Calculated properties

RPBE gives a single Cr adatom at a B step (with a triangular microfacet) of Rh(111) (remark: the same calculation in r2SCAN+rVV10 missed its lab check on barriers; the search for paths was incomplete; a saddle lies slightly off the traced path) a hopping activation energy on the upper side of the step, on the terrace of 0.122 eV, a diffusion barrier for hopping along the lower step edge of 0.262 eV, a step-descent barrier by hopping, from the upper step edge of 0.484 eV, a ΔE$_{ES}$ for the hopping mechanism, E$_{TS}$(descent) − E$_{TS}$(terrace) of 0.426 eV, an activation energy for step descent via the exchange mechanism, starting at the upper edge of 0.301 eV and an E$_{ES}$ (exchange), descent saddle relative to terrace saddle of 0.242 eV.